DFT results

As measured, SnS (Pnma) has an electron affinity of 3.65 eV (single crystal, 300 K, XPS and IPES). At the DFT (PBE) level, alpha-tin(II) sulfide(110) surface (7.6 Å slab) shows an electron affinity of 4.05 eV.
At the DFT (PBEsol) level, Cr2Tl (I4/mmm) shows a volume of 14.6 Å³/atom.
At the DFT (PBEsol) level, the (11-20) surface of In3P2As (P3m1) (8.4 Å film) shows an ionization energy of 5.12 eV.
According to DFT (r2SCAN), a Si atom occupying an Al lattice site (Si_Al) (next to 5 Al and 6 Cu) in η2-AlCu (1/15 substitution) (remark: doubtful: it includes the strain energy of another functional's geometry) has a substitution energy of 0.90 eV.
According to DFT (PBE), Ni2GeSi (P21) has a density of states within about 0.2 eV of the Fermi level of 0.357 states/eV per atom.
According to DFT (PBEsol), ordered Ge0.5SiSn0.5C(100) surface (#44) (4.7 Å slab) has a mean distance to the nearest neighbour of 2.002 Å, a distance between the film's outermost nuclei of 3.479 Å and a shortest distance between two atoms of 1.796 Å.
At the DFT (PBEsol) level, copper indium diselenide (#160) shows a density of states within about 0.2 eV of the Fermi level of 0.129 states/eV per atom.
At the HSE06@PBE level, a sheet of BiSbS3 (Cm) (1 layer) (remark: doubtful) shows an ionization energy of 6.42 eV.
According to DFT (PBEsol), the (11-20) surface of LaYO3 (P3m1) (7.6 Å film) has an electron affinity of 1.29 eV.
At the DFT (PBEsol) level, a neutral F interstitial (F_i) in Ge2BiSbTe5 (#8) (36 atoms per supercell) shows a largest shift of a host atom of 0.358 Å.
At the DFT (PBE) level, Ti3Co2NiSi3(110) surface (#38) (3.5 Å slab) shows a work function of 3.84 eV.
According to DFT (LDA), a neutral Pb vacancy (next to 3 Se and 3 Te) in Pb3SeTe2 (P-3m1) (24-atom cell) has a calculated widest gap near the Fermi level of 0.380 eV and a calculated gap between filled and empty levels of 0.000 eV.
According to DFT (PBE), a C atom occupying a N lattice site (C_N) (next to 1 Al and 3 Ga) in ordered Ga0.5Al0.5N (#160) (1/14 substitution) has a lattice constant a of 3.166 Å, a lattice constant c of 15.63 Å, a mean distance from the doped site to its 4 nearest neighbours of 1.965 Å and a change in volume per atom of 0.964 %.
According to DFT (r2SCAN), Ni3RuAl4 (#229) has a formation energy of -0.71 eV/atom.
At the PET-OMat-S (machine-learned potential) level, ditantalum boride (#60) shows a lowest optical phonon at the zone centre (negative if imaginary) of 58.35 cm⁻¹.
Measurements on Ag (Fm-3m) find a mean surface energy of 1.1 J/m² (at the melting point). According to PET-OMat-S (machine-learned potential), the (0001) surface of 4H-Ag (P63/mmc) (11.7 Å film) has a surface energy of 0.69 J/m2.